We ran r2SCAN on Ir3LaP (I4mm, No. 107) and found that its resistivity × MFP, worst axis is 37.0 ×10⁻¹⁶ Ω m².